{"formula": "Cl-precovered (10.3 atoms/nm²), Si-terminated C54-TiSi2(111) with adsorbed SiH3SiHSiH3", "case": "supercell area of 1.36 nm²", "xc": "rev-vdW-DF2", "remark": "the surface itself rearranges; the layer rearranges into a higher form than its reference, and a lower one may exist; an adsorbed state may be short-lived; the layer has a lower arrangement that the search missed; may include a further rebuilding of the surface", "net Bader charge on the adsorbate [e]": 0.14, "work function change on adsorption [eV]": -0.11, "highest harmonic wavenumber of the adsorbate [cm-1]": 2192}
{"formula": "Mo2N(001) slab (β phase, Mo/N termination) with MoO2(HCl)(NH2)Cl adsorbed", "xc": "rev-vdW-DF2", "remark": "some starts fell apart, so it may be short-lived", "net Bader charge on the adsorbate [e]": -1.45, "work function change on adsorption (one adsorbate per 1.08 nm²) [eV]": 0.20, "highest harmonic wavenumber of the adsorbate [cm-1]": 3449}
{"formula": "Si2H6 adsorbed on hydroxylated monoclinic HfO2(-111), with 2.3 terminal OH and 2.3 bridging OH per nm²", "case": "coverage 0.76 per nm², intact", "xc": "r2SCAN+rVV10", "remark": "some Bader basins are ill defined", "net Bader charge on the adsorbate [e]": 0.19}
{"formula": "C2H5 adsorbed on the Rh (211) facet", "xc": "rev-vdW-DF2", "net Bader charge on the adsorbate [e]": -0.13, "work function change on adsorption (one adsorbate per 1.07 nm²) [eV]": -0.36, "highest harmonic wavenumber of the adsorbate [cm-1]": 3002}
{"formula": "SiH3(NiPr2) adsorbed on hydroxylated anatase TiO2(001) with 4.7 × 10¹⁴ terminal OH per cm²", "case": "molecular adsorption, coverage 0.78 nm⁻²", "xc": "r2SCAN+rVV10", "remark": "the real surface's reconstruction is left out", "net Bader charge on the adsorbate [e]": 0.14, "vacuum level shift on adsorption [eV]": -0.81}
{"formula": "SiMe3(NHSiMe3) adsorbed on Si(100)-(2×1), with one Cl on each dimer atom", "case": "coverage 0.85 per nm², intact", "xc": "r2SCAN+rVV10", "net Bader charge on the adsorbate [e]": 0.02, "vacuum level shift on adsorption [eV]": 0.05}
{"formula": "Mo(C6H6)2 adsorbed on Ru(0001)-(2×2)-O with 0.25 ML O in hcp hollows", "case": "molecular adsorption, coverage 0.99 nm⁻²", "xc": "r2SCAN+rVV10", "remark": "at best metastable, as a reacted form is lower in r2SCAN+rVV10", "net Bader charge on the adsorbate [e]": 0.47, "work function change on adsorption [eV]": -2.35, "magnitude of the adsorbate's Hirshfeld spin moment [μB]": 0.52}
{"formula": "boron adatom on the (110) face of RhAl with both aluminum and rhodium in the terminating layer", "xc": "rev-vdW-DF2", "net Bader charge on the adsorbate [e]": -0.04, "work function change on adsorption (one adsorbate per 1.01 nm²) [eV]": 0.02, "highest harmonic wavenumber of the adsorbate [cm-1]": 596}
{"formula": "SiH3/β-Si3N4(0001) with 6.0 NH2 and 6.0 NH per nm²", "case": "molecular adsorption, coverage 0.67 nm⁻²", "xc": "r2SCAN+rVV10", "net Bader charge on the adsorbate [e]": -0.02, "vacuum level shift on adsorption [eV]": 0.22, "magnitude of the adsorbate's Hirshfeld spin moment [μB]": 0.93}
{"formula": "Al(CH3CH(CH2)CH3)Cp adsorbed on Al/Sc-terminated Al3Sc(111)", "xc": "rev-vdW-DF2", "net Bader charge on the adsorbate [e]": -0.39, "work function change on adsorption (one adsorbate per 2.03 nm²) [eV]": -0.30, "highest harmonic wavenumber of the adsorbate [cm-1]": 3130}
{"formula": "InMe3 adsorbed on amorphous Al2O3 with 7.2 OH per nm²", "case": "molecular adsorption, coverage 0.90 nm⁻²", "xc": "r2SCAN+rVV10", "remark": "one small patch, and a learned potential made the glass; the surface is metastable, as it has a lower form; at best metastable, as a reacted form is lower in r2SCAN+rVV10; a bond of the surface opens", "net Bader charge on the adsorbate [e]": -0.04, "vacuum level shift on adsorption [eV]": 0.40}
{"formula": "BCl3/α-cristobalite SiO2(101) with 4.9 F nm⁻²", "case": "molecular adsorption, coverage 0.61 nm⁻²", "xc": "r2SCAN+rVV10", "net Bader charge on the adsorbate [e]": 0.02, "vacuum level shift on adsorption [eV]": -0.07}
{"formula": "NH2NH on F-precovered Ir(111) (7.8 F/nm²)", "case": "supercell area of 1.03 nm²", "xc": "rev-vdW-DF2", "net Bader charge on the adsorbate [e]": 0.12, "work function change on adsorption [eV]": -0.85, "highest harmonic wavenumber of the adsorbate [cm-1]": 3217}
{"formula": "Ta(HI)NI* on the N-terminated ε-TaN(10-11) surface", "xc": "rev-vdW-DF2", "remark": "some starts fell apart, so it may be short-lived", "net Bader charge on the adsorbate [e]": -0.83, "work function change on adsorption (one adsorbate per 1.12 nm²) [eV]": -0.18, "highest harmonic wavenumber of the adsorbate [cm-1]": 1761}
{"formula": "MoHCp2 adsorbed on Mo(110)", "xc": "rev-vdW-DF2", "net Bader charge on the adsorbate [e]": -1.32, "work function change on adsorption (one adsorbate per 1.75 nm²) [eV]": -0.85, "highest harmonic wavenumber of the adsorbate [cm-1]": 3147}
{"formula": "Co(CH2CHCH2)(CO) adsorbed on (100)-oriented CoSi with Co/Si termination after predeposition of 12.8 Si atoms/nm²", "case": "supercell area of 1.17 nm²", "xc": "rev-vdW-DF2", "net Bader charge on the adsorbate [e]": -0.99, "work function change on adsorption [eV]": 0.01, "highest harmonic wavenumber of the adsorbate [cm-1]": 3103}
{"formula": "AlH(CH3)2Cl adsorbed on the Al-terminated Al3Ta(110) surface", "xc": "rev-vdW-DF2", "net Bader charge on the adsorbate [e]": -0.90, "work function change on adsorption (one adsorbate per 1.4 nm²) [eV]": 0.27, "highest harmonic wavenumber of the adsorbate [cm-1]": 3009}
{"formula": "CH3C(CH3)NCCHN on the Al/Co-terminated (110) surface of CoAl", "xc": "rev-vdW-DF2", "net Bader charge on the adsorbate [e]": -1.79, "work function change on adsorption (one adsorbate per 0.91 nm²) [eV]": -1.22, "highest harmonic wavenumber of the adsorbate [cm-1]": 3043}
{"formula": "CH3N adsorbed on Co(0001)", "xc": "rev-vdW-DF2", "net Bader charge on the adsorbate [e]": -0.59, "work function change on adsorption (one adsorbate per 0.85 nm²) [eV]": -0.55, "highest harmonic wavenumber of the adsorbate [cm-1]": 2991}
{"formula": "Ta(CH3C(CH2)(CH3)N)(N(CH3)2)3 adsorbed on Si-terminated TaSi2(10-12)", "xc": "rev-vdW-DF2", "net Bader charge on the adsorbate [e]": -1.08, "work function change on adsorption (one adsorbate per 2.04 nm²) [eV]": -1.29, "highest harmonic wavenumber of the adsorbate [cm-1]": 3057}
{"formula": "AlCl3 adsorption on the pristine TiN(111) slab with Ti termination", "case": "molecular adsorption, coverage 1.08 nm⁻²", "xc": "r2SCAN+rVV10", "remark": "the slab's magnetism is unchecked; the slab's magnetism is probably much exaggerated; at best metastable, as a reacted form is lower in r2SCAN+rVV10", "net Bader charge on the adsorbate [e]": -1.27, "work function change on adsorption [eV]": -0.24, "magnitude of the adsorbate's Hirshfeld spin moment [μB]": 0.43}
{"formula": "SF6 adsorbed on hydroxylated hexagonal La2O3(0001), with 10.0 OH per nm²", "case": "coverage 0.83 per nm², intact", "xc": "r2SCAN+rVV10", "remark": "one of several forms of this termination; the surface is metastable, as it has a lower form; at best metastable, as a reacted form is lower in r2SCAN+rVV10", "net Bader charge on the adsorbate [e]": -0.05, "vacuum level shift on adsorption [eV]": -0.02}
{"formula": "HfCl4 adsorbed on a bare GaSb(110) slab", "case": "molecular adsorption, coverage 0.63 nm⁻²", "xc": "r2SCAN+rVV10", "net Bader charge on the adsorbate [e]": -0.18, "vacuum level shift on adsorption [eV]": 0.26}
{"formula": "TiCl4 adsorbed on bare In0.5Ga0.5As(110)", "case": "coverage 0.69 per nm², intact", "xc": "r2SCAN+rVV10", "remark": "the alloy is an ordered stand-in", "net Bader charge on the adsorbate [e]": -0.46, "vacuum level shift on adsorption [eV]": 0.44}